DFT results

crystal  symmetry  system  theory  remark  result
orthorhombic CaZrO3  -  Li_{Ca}  DD-RSH-CAM  -  zero phonon line (electron capture at charge 0) 5.15 eV; relaxation energy (electron capture at charge 0) 1.60 eV; mean phonon energy (electron capture at charge 0) 50 meV; lower bound on the Huang Rhys factor (electron capture at charge 0) 31.8; classical barrier to nonradiative capture (electron capture at charge 0) 1.97 eV; emission peak if radiative (electron capture at charge 0) 3.55 eV
Zn3BeSe4(102) surface  I-42m, No. 121  Se termination above Zn3BeSe2, from the bulk band edges  DFT-r2SCAN  -  ionization potential 6.01 eV
monoclinic ZrO2  -  Ce_{Zr}  DFT-HSE06  further charges may be stable  zero phonon line (hole capture at charge -1) 3.53 eV; relaxation energy (hole capture at charge -1) 0.99 eV; mean phonon energy (hole capture at charge -1) 76 meV; lower bound on the Huang Rhys factor (hole capture at charge -1) 13.0; classical barrier to nonradiative capture (hole capture at charge -1) 1.62 eV; emission peak if radiative (hole capture at charge -1) 2.54 eV
BaSrCuO3  Immm, No. 71  disordered solid solution  DFT-r2SCAN  -  mixing energy 15.7 meV/atom; interaction parameter 0.188 eV per shared site; net spin moment 0.00 μB/atom; density 5.91 g/cm³; volume above Vegard's law 0.3 %